[ωB97X-D3(BJ)] gas-phase silylation Co(Me-amd)2 + SiH4 → Co(Me-amd)(SiH3) + HMe-amd, HMe-amd: N,N'-dimethylacetamidine, Me-amd: N,N'-dimethylacetamidinate: ΔrS(298 K, 1 bar) = 64.9 J/(mol K), zero-point vibrational energy contribution to the heat of reaction = 10.4 kJ mol⁻¹
[ωB97X-D3(BJ)] gas-phase reaction Hf(CH3O)3Cp + SiH(OSiH3)3 → Hf(Si(OSiH3)3)(CH3O)2Cp + CH3OH, second reactant: a molecular model of a hydride; surface modeled: silica: ΔrS(298 K, 1 bar) = -27.0 J/(mol K)
[ωB97X-D3(BJ)] gas-phase activation of H2O by Cu(acac) to give the oxidative addition product CuH(acac)(OH), acac: acetylacetonate (remark: a species has a lower, rearranged form): ΔrS(298 K, 1 bar) = -149.3 J/(mol K), zero-point vibrational energy contribution to the heat of reaction = 3.2 kJ mol⁻¹
[ωB97X-D3(BJ)] isolated-molecule (gas-phase) reaction Ta(N(CH3)2)5 + CH3OH → Ta(N(CH3)2)4(CH3O) + HN(CH3)2: ΔrS(298 K, 1 bar) = 28.9 J/(mol K), zero-point vibrational energy contribution to the heat of reaction = 2.1 kJ mol⁻¹
[ωB97X-D3(BJ)] vapor-phase conversion of IrF6 and Al(CH3)3 into Ir(CH3)F5 and Al(CH3)2F by exchange of ligands: ΔrS(298 K, 1 bar) = 36.6 J/(mol K)
[ωB97X-D3(BJ)] vapor-phase conversion of SnH2(CH3)2 and BH3 into SnH3(CH3) and BH2CH3 by exchange of ligands: ΔrS(298 K, 1 bar) = 13.4 J/(mol K), zero-point vibrational energy contribution to the heat of reaction = 0.3 kJ mol⁻¹
[ωB97X-D3(BJ)] gas-phase ligand-exchange reaction Pt(acac)2 + BCl3 → Pt(acac)Cl + BCl2OC(CH3)(CHC(CH3)(O)), acac: acetylacetonate: ΔrS(298 K, 1 bar) = 51.8 J/(mol K), zero-point vibrational energy contribution to the heat of reaction = -3.5 kJ mol⁻¹
[ωB97X-D3(BJ)] gas-phase formation of W(NH2)2Br3 and HBr from W(NH2)Br4 and NH3 by protonolysis: ΔrS(298 K, 1 bar) = -8.1 J/(mol K), zero-point vibrational energy contribution to the heat of reaction = -6.4 kJ mol⁻¹
[ωB97X-D3(BJ)] vapor-phase conversion of ReF6 and Al(CH3)2Cl into ReClF5 and Al(CH3)2F by exchange of ligands: ΔrS(298 K, 1 bar) = 11.3 J/(mol K), zero-point vibrational energy contribution to the heat of reaction = 1.1 kJ mol⁻¹
[ωB97X-D3(BJ)] the gas-phase reaction Hf(CH3O)3Cp + SiF(OH)(OSiH3)2 → Hf(OSiF(OSiH3)2)(CH3O)2Cp + CH3OH, second reactant: a molecular model of a silanol beside a fluoride; surface modeled: silica: ΔrS(298 K, 1 bar) = -55.4 J/(mol K)
[ωB97X-D3(BJ)] the gas-phase protolysis RuCl4 + CH3CH(CH3)OH → Ru(CH3CH(CH3)O)Cl3 + HCl (remark: a ground state's spin is unsure): ΔrS(298 K, 1 bar) = -24.7 J/(mol K), zero-point vibrational energy contribution to the heat of reaction = -9.4 kJ mol⁻¹
[ωB97X-D3(BJ)] ligand-exchange reaction SiH3N(CH3)2(g) + Ga(CH3)3(g) → SiH2(CH3)(N(CH3)2)(g) + GaH(CH3)2(g): ΔrS(298 K, 1 bar) = -5.6 J/(mol K), zero-point vibrational energy contribution to the heat of reaction = 0.1 kJ mol⁻¹
[ωB97X-D3(BJ)] gas-phase formation of WCl2F3 and HCl from WCl3F2 and HF by protonolysis: ΔrS(298 K, 1 bar) = 10.0 J/(mol K), zero-point vibrational energy contribution to the heat of reaction = -4.4 kJ mol⁻¹
[ωB97X-D3(BJ)] the gas-phase protolysis In(NH2)2Cl + NH3 → In(NH2)3 + HCl: ΔrS(298 K, 1 bar) = -7.8 J/(mol K), zero-point vibrational energy contribution to the heat of reaction = -11.1 kJ mol⁻¹
[ωB97X-D3(BJ)] Ir(C2H4)(acac) + HI → IrH(C2H4)(acac)I (gas phase, oxidative addition), acac: acetylacetonate: ΔrS(298 K, 1 bar) = -152.0 J/(mol K), zero-point vibrational energy contribution to the heat of reaction = 13.5 kJ mol⁻¹
[ωB97X-D3(BJ)] the gas-phase protolysis GeH(OH)3 + H2O → Ge(OH)4 + H2: ΔrS(298 K, 1 bar) = -45.2 J/(mol K), zero-point vibrational energy contribution to the heat of reaction = -13.0 kJ mol⁻¹
[ωB97X-D3(BJ)] the gas-phase ligand exchange NbH3Cl2 + BH3 → NbH4Cl + BH2Cl: ΔrS(298 K, 1 bar) = 22.5 J/(mol K), zero-point vibrational energy contribution to the heat of reaction = -2.9 kJ mol⁻¹
[ωB97X-D3(BJ)] gas-phase abstraction from In(CH3)3 by atomic fluorine to form In(CH2)(CH3)2 and HF: ΔrS(298 K, 1 bar) = 20.7 J/(mol K), zero-point vibrational energy contribution to the heat of reaction = -9.0 kJ mol⁻¹
[ωB97X-D3(BJ)] gas-phase ligand exchange Ir(acac)3 + AlH3 → IrH(acac)2 + AlH2(acac), acac: acetylacetonate: ΔrS(298 K, 1 bar) = 46.6 J/(mol K), zero-point vibrational energy contribution to the heat of reaction = 8.3 kJ mol⁻¹
[PBE0-D3(BJ)] gas-phase reaction Ir(iPr-amd)3 + H2O → Ir(OH)(iPr-amd)2 + HiPr-amd, iPr-amd: N,N'-diisopropylacetamidinato (remark: not checked against measurements): ΔS_rxn at 298 K and 1 bar = 100 J/(mol K)
[ωB97X-D3(BJ)] gas-phase reaction Ni(acac)2 + HI → Ni(acac)I + acacH, Hacac: acetylacetone (enol), acac: acetylacetonate (remark: a ground state's spin is unsure): ΔrS(298 K, 1 bar) = 40.7 J/(mol K), zero-point vibrational energy contribution to the heat of reaction = 14.2 kJ mol⁻¹
[ωB97X-D3(BJ)] gas-phase reaction MoH2Cp2 + Si(NH2)(OSiH3)3 → MoH2(NH2)Cp + Si(OSiH3)3(cyclo[CHCHCHCHCH]), second reactant: a molecular model of an amino group on oxide; surface modeled: silicon oxynitride: ΔrS(298 K, 1 bar) = 22.6 J/(mol K), zero-point vibrational energy contribution to the heat of reaction = -9.1 kJ mol⁻¹
[ωB97X-D3(BJ)] addition channel of the gas-phase WO2Cl2 + H2S reaction leading to WO(OH)(SH)Cl2: ΔrS(298 K, 1 bar) = -148.3 J/(mol K), zero-point vibrational energy contribution to the heat of reaction = 14.0 kJ mol⁻¹
[PBE0-D3(BJ)] gas-phase reaction Y(NMe2)3 + H2O → Y(NMe2)2(OH) + HNMe2 (remark: not checked against measurements): ΔS_rxn at 298 K and 1 bar = 34 J/(mol K)